Simulation summary

tetragonal Sn (elemental tin) (I4_1/amd), β-Sn structure, shear on the (010) plane in the [001] direction, all other stress components relaxed by r2SCAN -> d_min(Sn–Sn) at peak stress (neighbor pairs of the unstrained lattice) 3.04 Å, longest Sn–Sn bond length at peak stress (bonds as defined in the unstrained crystal) 3.19 Å